When rhombohedral magnesium silicon nitride [#166] is calculated with r2SCAN+rVV10 (remark: doubtful: it includes the strain energy of another functional's geometry), the formation energy is -1.2 eV/atom.
When the (110) surface of Heusler TiFe2Sn [Fm-3m] (6.3 Å film) is calculated with DFT (PBEsol) (remark: doubtful), the electron work function is 4.5 eV.
When a neutral oxygen monovacancy (V_O) (site 1 of 2) in monoclinic Na5ReO6 [#12] (36-atom supercell) is calculated with DFT (PBEsol), the computed largest eigenvalue gap in the neighborhood of the Fermi level is 2.186 eV and the computed energy gap between occupied and unoccupied states is 0.000 eV.
When a neutral silicon monovacancy (V_Si) (next to 4 Si and 4 Zr) in orthorhombic zirconium disilicide [#63] (54-atom supercell) is calculated with DFT-LDA, the DOS within ~0.4 eV of EF is 0.233 states/eV per atom.